Within HSE06 hybrid DFT, TaNb2O7F (Cmmm, no. 65) is found to have a net spin moment of 0.00 μB/atom. Within r2SCAN meta-GGA, BaAuAs (P63/mmc) is found to have an enthalpy of formation of -1.09 eV atom⁻¹. Lu4Al2O9 (P21/c, no. 14) (compare: mixture) was studied in BEEF-vdW, where its DFT formation energy E_form (BEEF-vdW) equals -3.388 eV atom⁻¹, its σ(ΔEf) over the BEEF-vdW ensemble equals 0.328 eV atom⁻¹, its ensemble spread of the energy of decomposition into competing phases equals 16 meV atom⁻¹ and its proportion of ensemble members predicting it to be more stable than the competing-phase mixture equals 8 %. Experiment gives PdBi2 (C2/m) a density of 11.65 g/cm³ (α, X-ray density). Within r2SCAN meta-GGA, alpha-PdBi2 (C2/m, no. 12) is found to have a density ρ of 11.31 g cm⁻³, a signed distance to the hull of all other phases (positive above) of 18 meV atom⁻¹, an E_coh of 3.08 eV atom⁻¹ and a density of states at the Fermi level of 0.36 per eV per atom. Within r²SCAN+rVV10, BaSrLuBiO6 (Pc, no. 7) is found to have a computed energy gap of 2.38 eV. In experiments on CdGeAs2 (I-42d), the formation enthalpy is -64.8 kJ/mol, or -0.168 eV/atom. Within HSE06+D3, chalcopyrite CdGeAs2 is found to have an enthalpy of formation of -0.09 eV atom⁻¹. Within r2SCAN meta-GGA, Y4O4S3 (Amm2, no. 38) is found to have an ion-clamped dielectric constant (r²SCAN) of 5.47. Within a hydrogen-like model (on r²SCAN's band mass), Si-site Sb in 4H-SiC (remark: a hydrogen-like estimate) is found to have a donor ionisation energy (EC − ED) of 0.05 eV and a depth of the deepest CTL from the closest band edge of 0.05 eV. CaCu2Ga2 (I4/mmm, no. 139) was studied in r2SCAN meta-GGA, where its atomic volume equals 17.4 Å³ per atom. LaGaTeO6 (P-31c, no. 163) (ion: Bi3+) was studied in r²SCAN with spin-orbit coupling, ΔSCF scaled to measurement, where its position of the A absorption band of Bi³⁺ equals 3.982 eV and its photon energy of Bi³⁺ luminescence equals 3.89 eV. Hg4MnTe4Se (I-4, no. 82) was studied in HSE06 hybrid DFT, where its computed minimum direct band gap equals 0.63 eV. Ca6Sn2O (Fm-3m, no. 225) was studied in r²SCAN+rVV10, where its density ρ equals 3.50 g cm⁻³, its signed distance to the hull of all other phases (positive above) equals 27 meV atom⁻¹ and its E_coh equals 3.82 eV atom⁻¹. ordered Zr0.5Ti0.5 (Pmma, no. 51) was studied in r2SCAN meta-GGA, where its net spin moment equals 0.00 μB/atom. Within r2SCAN meta-GGA, TcIr2 (Cmcm, no. 63) is found to have an enthalpy of formation of -0.25 eV atom⁻¹. Within HSE06 hybrid DFT, lakargiite (CaZrO3) is found to have a computed minimum direct band gap of 5.64 eV. The (01-12) facet of Sc2Ti4O9 (P-3c1, no. 165) was studied in r2SCAN meta-GGA, where its work function equals 2.63 eV. I at an interstitial site in ordered Mg0.25Cd0.75Te (P-43m, no. 215) was studied in r²SCAN+rVV10, where its binding energy for single-I insertion equals -1.94 eV, its ΔV_rel(I_i) equals 39.9 Å^3 and its difference in total cell magnetic moment (with minus without one interstitial I atom) equals 1 μB. NbTe5 (P21/m, no. 11) was studied in r²SCAN+D4, where its enthalpy of formation equals -0.26 eV atom⁻¹. Mg2SeS (P-4m2) was studied in r2SCAN meta-GGA, where its bulk modulus equals 55 GPa. Within r2SCAN meta-GGA, MnGa2 (P4/mmm, no. 123) is found to have a site magnetic moment (max.) of 3.45 μB, a μ0M of 0.00 T, a modulus of the electron spin polarization P(EF) of 0.00 % and an energy gain of the FM state over the most stable alternative spin configuration of -6 meV per magnetic atom. Ag2CuPS4 (I-4, no. 82) was studied in r²SCANh, where its net spin moment equals 0.00 μB/atom. Within r²SCAN+rVV10, the (100) surface of CaSi2B2O8 (P-1) is found to have a surface energy per unit area of 0.99 J/m^2. Within r²SCAN+rVV10, NaLaCuTe4 (P4/nmm) is found to have a density ρ of 6.25 g cm⁻³, a signed distance to the hull of all other phases (positive above) of 8 meV atom⁻¹, an E_coh of 3.76 eV atom⁻¹ and a density of states at the Fermi level of 0.36 per eV per atom. Within r2SCAN meta-GGA, TlSbTe2 (R-3m, no. 166) is found to have a lowest E_f (antisite pair) of 0.88 eV. YSb24As7S48 (Cm, no. 8) was studied in r²SCAN+D4, where its enthalpy of formation equals -0.33 eV atom⁻¹. Within r2SCAN meta-GGA, Ti27BN27 (R3m, no. 160) (spin polarisation off) is found to have an atomic volume of 9.5 Å³ per atom. GdPt2In5Sn2 (I-4m2, no. 119) (elements: metals) was studied in r2SCAN meta-GGA, where its lowest E_f (antisite pair) equals -0.01 eV. Ba5In2Al3Sn (P-6m2) was studied in r2SCAN meta-GGA, where its net spin moment equals 0.00 μB/atom. Within HSE06 with spin-orbit coupling where it matters, at 300 K, CdZn4O5 (I-4m2) is found to have a conduction-band DOS effective mass from HSE06 of 0.23 m₀. Within r²SCAN+rVV10, Li5AlCl8 (Cmmm, no. 65) is found to have an atomic volume of 18.4 Å³ per atom. Sc-site Mn in Sc3Ga5O12 (Ia-3d, no. 230) was studied in r²SCAN, against HSE06's band edges, where its donor ionisation energy (EC − ED) equals 3.91 eV, its acceptor transition level relative to the valence band maximum equals 2.28 eV and its depth of the deepest CTL from the closest band edge equals 2.28 eV. Within r2SCAN meta-GGA, Ti3Se4 (P63/m, no. 176) is found to have a site magnetic moment (max.) of 0.60 μB, a μ0M of 0.00 T, a modulus of the electron spin polarization P(EF) of 9 % and an energy gain of the FM state over the most stable alternative spin configuration of -4 meV per magnetic atom.